First-principles data

HSE06 gives magnesium aluminium oxide spinel (Fd-3m, cubic) a calculated minimum direct band gap of 7.218 eV and a median optical transition energy E_med of 15.10 eV.